DFT results

formula	theory	remark	shortest O–Rh bond length between adsorbate and surface [Å]	shortest C–Rh bond length between adsorbate and surface [Å]	shortest Si–Rh bond length between adsorbate and surface [Å]	longest O-C bond length in the adsorbate [Å]	maximum C–C bond distance in the adsorbate [Å]	length of the O–Si bond in the adsorbed state [Å]
adsorbed SiHOC(CF3)(CHC(CF3)(O)) on Rh(211)	rev-vdW-DF2	some starts fell apart, so it may be short-lived	2.08	2.10	2.33	1.38	1.55	1.70